Task: estimate the HSE06 result for interstitial oxygen paired with sulfur replacing oxygen in monoclinic HfO2.
Answer: binding energy E_b (energy cost of separating the pair) for Fermi energy at the conduction band edge 0.46 eV

Q: What does HSE06 give for germanium replacing zirconium paired with gallium replacing zirconium in monoclinic ZrO2 in P2_1/c, no. 14 (remark: the host may rearrange around Ga_Zr–Ge_Zr(+1))?
A: The binding energy E_b (energy cost of separating the pair) for Ga_Zr× + Ge_Zr• ⇌ (Ga_Zr-Ge_Zr)• is 0.55 eV.

Task: estimate the HSE06 result for yttrium replacing aluminum paired with yttrium replacing aluminum in sapphire (Al2O3).
Answer: binding energy E_b (energy cost of separating the pair) for Fermi energy at the valence band edge 0.05 eV, binding energy E_b (energy cost of separating the pair) for Fermi energy at mid-gap 0.10 eV, binding energy E_b (energy cost of separating the pair) for Fermi energy at the conduction band edge 0.34 eV and binding energy E_b (energy cost of separating the pair) for neutral defects 0.10 eV

Task: estimate the r2SCAN result for magnesium replacing hafnium paired with lanthanum replacing hafnium in monoclinic ordered Hf0.5Zr0.5O2 in Pc, no. 7 (chemically ordered alloy) (remark: the host may rearrange around La_Hf–Mg_Hf(+1); the host may rearrange around Mg_Hf(+1); a lower state of Mg_Hf(+1) may be missing).
Answer: binding energy E_b (energy cost of separating the pair) for La_Hf× + Mg_Hf• ⇌ (La_Hf-Mg_Hf)• 1.19 eV

Q: What does HSE06 give for P on N's site next to Sc on Ga's site in wurtzite GaN in P63mc?
A: The binding energy E_b (energy cost of separating the pair) for Fermi energy at mid-gap is -0.27 eV, the binding energy E_b (energy cost of separating the pair) for Fermi energy at the conduction band edge is -0.27 eV and the binding energy E_b (energy cost of separating the pair) for neutral defects is -0.27 eV.

Task: estimate the r2SCAN result for carbon replacing oxygen paired with arsenic replacing silicon in α-quartz SiO2 in P3_221, no. 154 (remark: As_Si–C_O can rearrange into a lower defect; the host may rearrange around As_Si–C_O(+2)).
Answer: binding energy E_b (energy cost of separating the pair) for As_Si• + C_O• ⇌ (As_Si-C_O)•• 1.39 eV

Q: What does HSE06 give for B on Si's site next to Hf on Si's site in beta-Si3N4 in P63/m?
A: The binding energy E_b (energy cost of separating the pair) for Fermi energy at the valence band edge is 0.48 eV, the binding energy E_b (energy cost of separating the pair) for Fermi energy at mid-gap is 0.38 eV and the binding energy E_b (energy cost of separating the pair) for neutral defects is 0.48 eV.

Q: What does r2SCAN give for sulfur replacing oxygen paired with beryllium replacing gallium in monoclinic Ga2O3?
A: The binding energy E_b (energy cost of separating the pair) for Be_Ga′ + S_O•• ⇌ (Be_Ga-S_O)• is 1.48 eV and the binding energy E_b (energy cost of separating the pair) for Be_Ga′ + S_O× ⇌ (Be_Ga-S_O)′ is 0.42 eV.

Q: What does PBE0 give for the indium vacancy paired with a zinc antisite on the gallium site in monoclinic ZnGaInO4 in P2/m, no. 10 (chemically ordered alloy) (remark: the host may rearrange around Zn_Ga–v_In(-1); Zn_Ga–v_In can rearrange into a lower defect; the host may rearrange around v_In(0))?
A: The binding energy E_b (energy cost of separating the pair) for Zn_Ga′ + V_In× ⇌ (Zn_Ga-V_In)′ is 0.31 eV.

Q: What does HSE06 give for a substitutional germanium atom paired with a substitutional gold atom in diamond cubic Si?
A: The binding energy E_b (energy cost of separating the pair) for Fermi energy at the valence band edge is 0.04 eV, the binding energy E_b (energy cost of separating the pair) for Fermi energy at mid-gap is -0.02 eV, the binding energy E_b (energy cost of separating the pair) for Fermi energy at the conduction band edge is -0.06 eV and the binding energy E_b (energy cost of separating the pair) for neutral defects is -0.02 eV.

Q: What does HSE06 give for the silicon vacancy paired with sulfur replacing carbon in 4H-SiC (remark: S_C–v_Si can rearrange into a lower defect; v_Si can rearrange into a lower defect)?
A: The binding energy E_b (energy cost of separating the pair) for Fermi energy at the valence band edge is 2.20 eV, the binding energy E_b (energy cost of separating the pair) for Fermi energy at mid-gap is 3.72 eV and the binding energy E_b (energy cost of separating the pair) for neutral defects is 6.20 eV.

Q: What does PBE0 give for the hydrogen interstitial paired with yttrium replacing germanium in alpha-quartz GeO2 (remark: the host may rearrange around Y_Ge–H_i(+2); Y_Ge can rearrange into a lower defect; the host may rearrange around Y_Ge(+1))?
A: The binding energy E_b (energy cost of separating the pair) for Y_Ge• + H_i• ⇌ (Y_Ge-H_i)•• is 0.69 eV.